{"formula": "Cs2ZnGeS4", "sg": "Fddd", "xc": "r²SCAN+rVV10", "mean electron mass [electron masses]": 0.58}
{"formula": "C13H17BCl2N2", "sg": "#9", "xc": "r²SCAN+rVV10", "elastic constant (C11) [GPa]": 19.0, "elastic constant (C12) [GPa]": 8.9, "elastic constant (C13) [GPa]": 9.5, "elastic constant (C22) [GPa]": 14.8, "elastic constant (C23) [GPa]": 6.3, "elastic constant (C33) [GPa]": 14.6}
{"formula": "Ba2Y2CuPtO8", "sg": "#62", "xc": "DFT (r2SCAN)", "mean electron mass [electron masses]": 31.00}
{"formula": "Ca4Rh2Ag", "sg": "I4/mmm", "xc": "DFT (r2SCAN)", "permittivity at 633 nm (ε1)": -6.1, "permittivity at 633 nm (ε2)": 11}
{"formula": "Ba2Sn2Ge", "sg": "#12", "xc": "DFT (r2SCAN)", "electrons per atom (filled shells, Ba 5p)": 6.0, "band centre from the Fermi level (filled shells, Ba 5p) [eV]": -14.31, "electrons per atom (filled shells, Sn 5s)": 1.6, "band centre from the Fermi level (filled shells, Sn 5s) [eV]": -7.08, "electrons per atom (filled shells, Sn 5p)": 3.2, "band centre from the Fermi level (filled shells, Sn 5p) [eV]": -2.16}
{"formula": "NaNiPdO4", "sg": "Imma", "xc": "r²SCAN+U shifted to the HSE06 gap", "refractive index at long wavelengths": 2.49, "electronic permittivity": 6.22, "refractive index at 589 nm": 2.78, "birefringence at long wavelengths": 0.254, "birefringence at 589 nm": 0.255, "onset of direct absorption at 1 per μm [eV]": 2.30}
{"formula": "Sc4ZrP5", "sg": "#71", "xc": "DFT (r2SCAN)", "bulk modulus [GPa]": 111}
{"formula": "YNiZn3", "sg": "#11", "xc": "DFT (r2SCAN)", "plasma frequency [eV]": 4.37, "rms Fermi velocity [×10⁵ m/s]": 4.44, "resistivity times mean free path [×10⁻¹⁶ Ω m²]": 12.1, "lowest plasma frequency [eV]": 3.64, "highest plasma frequency [eV]": 5.01, "resistivity times mean free path along best axis [×10⁻¹⁶ Ω m²]": 9.30}
{"formula": "Bi2Ge2S5", "sg": "P-3m1", "xc": "r²SCAN shifted to the HSE06 gap+SOC", "calculated onset above band gap [eV]": 0.16, "onset of direct absorption at 10 per μm [eV]": 1.38, "direct absorption at 589 nm [per μm]": 42, "efficiency of an ideal solar cell 0.5 μm thick by direct absorption [%]": 18.6}
{"formula": "Co2In9", "sg": "P21/c", "xc": "DFT (r2SCAN)", "states at the Fermi level per eV per atom of its element (Co 3d)": 0.74, "states at the Fermi level per eV per atom of its element (In 5s)": 0.070, "states at the Fermi level per eV per atom of its element (In 5p)": 0.19}
{"formula": "Heusler Ru2TiGa", "sg": "Fm-3m", "xc": "DFT (r2SCAN)", "colour CIELAB (L*)": 77, "colour CIELAB (a*)": -1, "colour CIELAB (b*)": 0.00, "colour CIELAB (C*)": 1}
{"formula": "Sr2AmSbO6", "sg": "P21/c", "xc": "DFT (r2SCAN)", "other spins edge below the valence band top [eV]": 2.58, "other spins edge above the conduction band bottom [eV]": 1.40}
{"formula": "Hf2TiTaN", "sg": "#123", "xc": "DFT (r2SCAN)", "reflectance (450 nm) [%]": 48, "reflectance (550 nm) [%]": 54, "reflectance (633 nm) [%]": 54, "reflectance (650 nm) [%]": 54}
{"formula": "CsAuThTe3", "sg": "Cmcm", "xc": "r²SCAN+rVV10", "energy above hull [meV/atom]": 0.0, "cohesive energy [eV/atom]": 4.26, "density [g/cm³]": 7.22, "formation energy with spin-orbit coupling [eV/atom]": -1.179}
{"formula": "CaCr2As2", "sg": "#139", "xc": "DFT (r2SCAN)", "unscreened plasma energy of free electrons [eV]": 3.30, "least unscreened plasma energy over polarisations [eV]": 2.37, "lowest plasmon [eV]": 16.69, "sunlight absorbed by an opaque piece [%]": 57, "daylight through a 10 nm film [%]": 43, "width of hyperbolic range [eV]": 0.00}
{"formula": "HfZrMo", "sg": "I4mm", "xc": "DFT (r2SCAN)", "permittivity at 633 nm (ε1)": 3.0, "permittivity at 633 nm (ε2)": 17}